[vdW-DF3-opt1] SnS2 (stannic sulfide) in Pa-3, No. 205: calculated band gap = 0.00 eV [lab value: SnS2 (P-3m1): band gap = 2.1 eV (n-type)]
[DFT (r2SCAN)] Ca2AgCu3P4 in P-4m2, No. 115: density of states within about 0.4 eV of the Fermi level = 0.311 states/eV per atom
[DFT-PBEsol] BaPb3Mg2F12 in Amm2: hole mass (harmonic mean over directions) = 1.782 m_e
[DFT-PBEsol] Au3GaSn in P21/m, (001) surface, 8.6 Å film: density of states within about 0.2 eV of the Fermi level = 0.413 states/eV per atom
[DFT (r2SCAN)] ScPdSn in P-62c, No. 190, Ni_Pd (10-fold site), 1 in 12: substitution energy = 0.83 eV
[DFT (r2SCAN)] ZnInAsSe in R3m, No. 160, (11-20) surface plane, 16.7 Å film: electron affinity = 4.15 eV
[CAM-B3LYP] Pb2AlTaO6 in Fm-3m, No. 225, neutral O_i, 30-atom cell: calculated widest gap near the Fermi level = 6.788 eV, calculated gap between filled and empty levels = 6.788 eV
[OFR2] Ti3TaNb2Ge4 in Amm2 (remark: doubtful: it includes the strain energy of another functional's geometry): energy of mixing from Ti3Ta3Ge4 and Ti3Nb3Ge4 in the Amm2 structure = 7.200 meV/atom
[DFT-PBEsol] Nb2Cu3Al in P63/mmc, No. 194, (10-10) surface plane, 4.3 Å film: magnetic moment = 0.00 μB/atom
[RS-DDH] KNa2YI6 in R3, No. 146, neutral V_I (site 1 of 2), 30-atom cell: calculated widest gap near the Fermi level = 3.674 eV, calculated gap between filled and empty levels = 0.732 eV, net spin moment of the cell = 1 μB, largest spin moment on one atom = 0.350 μB
[hybrid DFT (HSE06)] Ba2CaB2Se5S in P1, No. 1: calculated band gap = 2.68 eV
[DFT (r2SCAN)] Sc8P3S4O in R-3m, No. 166, C_P, 1 in 6: density of states within about 0.4 eV of the Fermi level = 0.366 states/eV per atom
[hybrid DFT (HSE06)] LaZrGe in I4/mmm, No. 139, Ga_Ge, 1 in 10 (remark: doubtful: it includes the strain energy of another functional's geometry): substitution energy = 0.94 eV
[r2SCAN-L] LiTcF6 in Fm-3m, No. 225, neutral V_Tc, 32-atom cell, from the pure elements: formation energy = 16.38 eV
[DFT (r2SCAN)] L12 MnNi3, Lu_Mn, 1 in 8: lattice constant a = 3.577 Å, mean distance from the doped site to its 12 nearest neighbours = 2.607 Å, change in volume per atom = 2.424 %
[BEEF-vdW] W2Cr2CN3 in P-6m2: density of states within about 0.4 eV of the Fermi level = 0.591 states/eV per atom
[GW (G₀W₀@r2SCAN)] 2H-BaNiO3 in P63/mmc, Mn substituting for Ni, 1 in 12: calculated widest gap near the Fermi level = 3.096 eV, calculated gap between filled and empty levels = 3.096 eV
[DFT (r2SCAN)] RhCo3 in P4/mmm, No. 123, (110) surface plane, 5.4 Å film: magnetic moment = 1.71 μB/atom
[DFT (r2SCAN)] Ag8Cu in P-3m1, No. 164, neutral V_Cu, 36-atom cell: mean outward shift of the defect site's first shell of neighbours = -0.025 Å, largest shift of a host atom = 0.052 Å
[HSEsol] Mg7In in Fm-3m (remark: doubtful): density of states within about 0.4 eV of the Fermi level = 0.353 states/eV per atom
[OFR2] BaMgAuSiGe in C2221, No. 20 (remark: doubtful: it includes the strain energy of another functional's geometry): formation energy = -0.53 eV/atom
[hybrid DFT (HSE06)] YSi3 in I4/mmm, Ta substituting for Y (site 1 of 2), 1 in 8: substitution energy = 2.55 eV
[r2SCAN+SOC] Sc6RuP2 in P31m, No. 157: density of states within about 0.4 eV of the Fermi level = 0.965 states/eV per atom
[DFT-PBEsol] CsAuC2 in P4/mmm, B substituting for C, 1 in 32: net spin moment of the cell = 1 μB, largest spin moment on one atom = 0.157 μB